First-principles data

The Fe 2p level in L21 Ru2FeSi (reference: LaFePO, in space group 129) was studied in r2SCAN, where its core-level binding energy referenced to the Fermi level equals 708.07 eV, its BE shift equals 1.27 eV, its initial-state contribution to the core-level shift equals 0.98 eV and its screening contribution to the core-level shift equals 0.29 eV.
Within r2SCAN, Gd3BiO7 in No. 63 is found to have an energy above the convex hull of 7 meV atom⁻¹, an atomization energy per atom of 6.02 eV per atom, a crystal density of 8.35 g/cm3 and an energy of formation including the spin-orbit interaction of -2.864 eV per atom.